Simulation summary

CaCdBe(SO4)F4 (space group I-4m2) was studied in HSE06, where its calculated band gap equals 6.58 eV.